| formula | symmetry | case | method | ¹¹B Fermi contact term A_iso [MHz] | ¹¹B anisotropic hyperfine constant b (A∥ = a + 2b) [MHz] | e²qQ/h for ¹¹B [MHz] | integrated spin magnetization in the atom's Voronoi volume [electrons] |
|---|---|---|---|---|---|---|---|
| BN | No. 216 | oxygen–carbon defect pair (O(N)–C(N)), charge +1, spin 1/2, about C1 symmetry, nucleus: B with 1 C at 1.53 Å, 2 N at 1.53 to 1.54 Å and 1 O at 1.67 Å, 1.53 Å from the atom with the most spin | PBEsol on HSE06 geometries | -9.38 | 1.29 | 2.91 | 0.004 |